Calculations on the surface vacancy on fcc Al(331) (ideal cut) with PBEsol + transition-state theory with r2SCAN vibrations (remark: the same calculation in r2SCAN missed its lab check on pure metals' adatoms) yield a lg D_defect (D in cm²/s, 300 °C, ⊥ [-110]) of -12.1, a lg(δD_s) for surface mass transport across [-110] (δD_s in cm³/s, 100 °C) of -28.5, a lg(δD_s) for surface mass transport across [-110] (δD_s in cm³/s, 300 °C) of -21.4 and a lg(δD_s) for surface mass transport across [-110] (δD_s in cm³/s, 400 °C) of -19.5.
Calculations on single Nb atom on unsupported 1H-phase MoS2 monolayer with one substitutional O at an upper-face S site (at the transition state for passing through) with r2SCAN+rVV10 yield a vertical displacement from the sheet midplane, upward positive of -0.93 Å, a net Bader charge of Nb of 1.56 e, a local magnetic moment on the Nb atom from Hirshfeld partitioning of 0.18 μB, a total spin moment M_tot of 1 μB, a minimum Nb–O distance of 2.01 Å and a minimum Nb–S distance of 2.32 Å.
Calculations on interstitial O at the coincidence interface of Si-terminated CoSi2(111) with N-terminated WC-type TaN(0001) (one solute atom per 0.86 nm², matched at 7:12 surface cells, rotated by 10.9°, TaN strained by -2.2% and -2.2%) with RPBE (remark: the same calculation in r2SCAN missed its lab check; an idealized interface, with no sites tried inside the TaN; a lower structure may exist; the clean interface may be only metastable; the fracture surfaces are metastable; a lower, rearranged form isn't counted; the conductor would break within itself first) yield a Rice-Wang change in work of separation per solute atom, solute on the CoSi2 fracture surface (negative if embrittling) of -0.39 eV.
Calculations on Hf-site Zr next to a vacant O site in monoclinic HfO2 (No. 14) (on the O site with 3 Hf neighbours at a mean 2.08 Å, net spin 0 μB at charge +2 and 1 μB at charge +1) with r2SCAN (remark: the host also self-traps holes; such values missed their lab check) yield a PL band width W(0 K) for hole capture by the +1 state of 0.50 eV.